{"compound": "tetragonal (P42/nmc) Hf0.5Zr0.5O2 doped with 25 at.% Ce (cation basis)", "system": "fully relaxed, single Hf12Zr12Ce8O64 SQS", "method": "HSE06 on r2SCAN+rVV10 geometries", "remark": "the same calculation in r2SCAN+rVV10 missed its lab check", "energy relative to the polar Pca21 phase [meV per formula unit]": 6.4}
{"compound": "TiC", "space_group": "Fm-3m, cubic", "system": "bound B–vacancy pair, with the vacancy on the C site,, B uptake from B2H6 with H2 evolution, at a site bordered by 6 Ti, counting the cost of creating the vacancy by moving one C to its elemental phase", "method": "r2SCAN meta-GGA", "remark": "not checked against measurements", "solution energy (without zero-point energy) [eV]": 1.45, "solution energy (with zero-point energy) [eV]": 1.13}
{"compound": "Ru", "space_group": "P63/mmc", "system": "interstitial H at the basal ⟨a⟩ edge dislocation, Burgers vector 1/3⟨11-20⟩, line along ⟨1-100⟩, glide plane (0001), one defect per 9.3 Å of line", "method": "RPBE on PBEsol geometries", "remark": "the same calculation in r2SCAN missed its lab check in other metals", "binding energy to the dislocation (positive if they attract) [eV]": 0.41}
{"compound": "amorphous Ga-Zn oxide (Ga:Zn = 1:5)", "system": "O atom (of a hydroxyl; neighbours Zn at 2.02 Å (which has 4 O), Zn at 2.08 Å (4 O), Zn at 2.15 Å (4 O); H at 0.973 Å; 0.97 Å from the defect) at interstitial H (charge -1; as a hydroxyl; nearest metals Zn at 2.4 Å, Zn at 2.4 Å, Zn at 2.4 Å, Ga at 2.9 Å and Zn at 2.9 Å)", "method": "HSE06 ΔSCF on r2SCAN geometries", "remark": "a learned potential made the glass; metals trap two of the electrons, and in HSE06 such forms are almost never as stable as charge +1; without the cell's charged background, about 0.2 eV higher per unit of positive charge", "core-level O 1s binding-energy shift (relative to its element's mean in the defect-free film) [eV]": 2.02}
{"compound": "w-GaN:Sc with Sc at 8.33% of cation sites", "system": "(0001) growth plane, -2% biaxial strain, disorder represented by a single quasi-random Ga44Sc4N48 supercell", "method": "r2SCAN meta-GGA", "remark": "not checked against measurements", "lattice constant a [Å]": 3.148, "lattice constant c [Å]": 5.261}
{"compound": "vacant O site near the boundary between non-crystalline SiO2 and non-crystalline InGaZnO4", "system": "6.4 Å into the amorphous InGaZnO4 from interface 1, total charge 0, reaction: the O vacancy + H2 → 2 H on its cations", "method": "HISS", "remark": "one path at one site in one model; the reactants have a lower arrangement; not checked against measurements", "forward barrier [eV]": 0.25, "reaction energy (final less initial state) [eV]": -1.30}
{"compound": "Gd-doped m-Hf0.5Zr0.5O2 (P21/c), 6.25 cat% Gd, with 1.56% compensating O vacancies", "system": "+1% biaxial strain relative to the polar phase's (001) plane, lowest-energy orientation for this phase, one Hf15Zr15Gd2O63 SQS cell", "method": "DFT-LDA", "remark": "not checked against measurements", "shortest edge of the pseudocubic cell [Å]": 5.065, "middle edge of the pseudocubic cell [Å]": 5.216, "longest edge of the pseudocubic cell [Å]": 5.265}
{"compound": "an extra Sb atom in hydrogenated amorphous silicon nitride (SiN:H) with 20% H", "system": "charge 0, mean over cells", "method": "DD-PBE0 on r2SCAN geometries", "remark": "not checked against measurements; the glass is a bond-switching model; a lower path may be missing", "barrier to migrate 10 Å from its lowest site [eV]": 3.98}
{"compound": "CaNi2P2", "space_group": "I4/mmm, tetragonal", "method": "LAK", "remark": "not checked against measurements", "Fermi surface area summed over both spins [Å⁻²]": 24.9, "mean Fermi velocity [×10⁵ m/s]": 5.42, "density of states at the Fermi level [states/(eV atom)]": 0.410}
{"compound": "amorphous SiOCN (hydrogen content 11 at.%, cell composition Si40O40N18C10H14)", "system": "one HF molecule, at the transition state in the bottleneck of one simulation cell, centered 2.16 Å from the nearest atom of the unperturbed glass, shortest contact H···N 2.16 Å", "method": "r2SCAN+rVV10", "remark": "the glass is a bond-switching model; for the intact gas, which may also react with the glass; the gas only turns or shifts at the saddle", "Bader charge of the molecule [e]": -0.04, "bond length in the molecule [Å]": 0.941, "largest displacement of an atom of the glass [Å]": 0.16, "strain energy of the glass [eV]": 0.10}
{"compound": "gaseous VF3", "method": "ωB97M-V//PBE0-D3(BJ)", "ground-state spin multiplicity": 3}
{"compound": "Heusler LuPd2In", "space_group": "Fm-3m, cubic", "system": "structure optimized with r2SCAN", "method": "r2SCAN+SOC", "product ρλ of resistivity and mean free path (constant mean free path) [×10⁻¹⁶ Ω m²]": 10.2}
{"compound": "underdense amorphous InGaZnO4 of density 5.53 g/cm³", "system": "O atom (bonded to 2 Ga and 1 Zn; 3.66 Å from the defect) at interstitial H (charge +1; as a hydroxyl; nearest metals Zn at 2.5 Å, In at 2.6 Å, In at 2.6 Å, In at 2.7 Å and Ga at 2.9 Å)", "method": "r2SCAN meta-GGA", "remark": "not checked against measurements; a learned potential made the glass; without the cell's charged background, about 0.2 eV higher per unit of positive charge; with the core hole its sign may differ", "initial-state O 1s binding-energy shift (relative to its element's mean in the defect-free film) [eV]": 0.32, "initial-state O 1s binding-energy shift (relative to the same atom without the defect) [eV]": 0.18}
{"compound": "Au", "method": "RPBE", "remark": "not checked against measurements", "squared Drude plasma energy [eV²]": 74.6}
{"compound": "hydroxylated (-111) face of monoclinic-phase HfO2 bearing 2.3 terminal and 2.3 bridging OH groups per square nanometer", "system": "C atom (in C8H8O2Ru; bonded to H, 2 C and Ru; one of 4 alike) of the adsorbed product of the step Ru(chd)(CO)3 → Ru(chd)(CO)2* + CO (chd = 1,3-cyclohexadiene), adsorbed at a surface density of 0.76 × 10¹⁴ per cm²", "method": "PBEsol ΔSCF on r2SCAN+rVV10 geometries", "remark": "its lab check passed, but had no case like this; the product may have lower forms", "core-level C 1s binding energy (from the vacuum level of the adsorbate-free surface, calibrated to one measured line) [eV]": 289.44}
{"compound": "a-SiO2 (4.1 OH/nm²)", "system": "reaction O-[C5H13O2Si]* + Hf(OtBu)4 → O-Hf(OtBu)3* + [C5H13O2Si]OtBu (Hf(OtBu)4 = tetrakis(tert-butoxo)hafnium) at a full inhibitor layer of trimethoxy(propyl)silane (bound by Si(nPr)(OMe)3 + H* → SiC5H13O2* + CH4O; 2.8 per nm²), less one molecule per cell,, 1.45 nm² periodic slab, gas held at 10 Pa", "method": "transition-state theory on optB88-vdW//r2SCAN+rVV10", "remark": "not checked against measurements; an unconfirmed saddle; crowded by its periodic images; one patch of a glass that a learned potential made; the separated products may be too high; the slab has a lower form; with estimated vibrations", "log10 of the net rate per site in s⁻¹, ignoring competing reactions (150 °C)": -21.5, "log10 of the net rate per site in s⁻¹, ignoring competing reactions (250 °C)": -19.1, "log10 of the net rate per site in s⁻¹, ignoring competing reactions (350 °C)": -17.4}